DFT results

ScGaN<sub>2</sub> (space group Pmc2<sub>1</sub>, orthorhombic)
functional: GGA-PBEsol
remark: doubtful
mean distance from the Ga site to its 4 nearest neighbours: 1.968 Å

In<sub>2</sub>Ga<sub>3</sub>As<sub>4</sub>Sb (space group Cm, monoclinic)
functional: r2SCAN meta-GGA
mean distance from the Ga site to its 4 nearest neighbours: 2.508 Å

AgCuGa<sub>2</sub>S<sub>2</sub>Te<sub>2</sub> (space group C2, monoclinic)
functional: r2SCAN meta-GGA
mean distance from the Ga site to its 4 nearest neighbours: 2.472 Å

Cu<sub>2</sub>ZnGa<sub>2</sub>Se<sub>5</sub> (space group Cm, monoclinic)
functional: r2SCAN meta-GGA
mean distance from the Ga site to its 4 nearest neighbours: 2.439 Å